{"compound": "thermal Ir ALD on Ir(111) using Ir(EtCp)(CO)2 followed by (CH₃)₃CNH₂", "system": "doses: 10 Pa for 2 s then 100 Pa for 10 s, with 5 s purges", "method": "a mean-field microkinetic model on r²SCAN+rVV10//rev-vdW-DF2 (worse than guessing on published processes)", "remark": "this model missed its lab check; the precursor already loosens a ligand as it lands; the model has no sink for the precursor's carbon, so any that stays limits growth; no growth of Ir, with solid C favoured; that may be false, as this functional puts deposition too far uphill; may be a numerical spike", "net Ir growth per cycle (400 °C) [atoms/nm²]": 0.033}
{"compound": "thermal atomic layer deposition of IrSi on the silicon-terminated (011) surface of IrSi (lattice parameters b < a < c) from Ir(Me-amd)(CO)₂ followed by SiH₄", "system": "doses: 10 Pa for 2 s then 100 Pa for 10 s, with 5 s purges, Me-amd: N,N'-dimethylacetamidinate", "method": "a mean-field microkinetic model on r²SCAN+rVV10//rev-vdW-DF2 (worse than guessing on published processes)", "remark": "this model missed its lab check; growth from the precursor alone may be false; the precursor already loosens a ligand as it lands; the model has no sink for the precursor's carbon, so any that stays limits growth; no growth of IrSi, with solid SiC favoured; that may be false, as this functional puts deposition too far uphill; not yet steady", "net Ir growth per cycle (200 °C) [atoms/nm²]": 0.00, "net Si growth per cycle (200 °C) [atoms/nm²]": 0.00}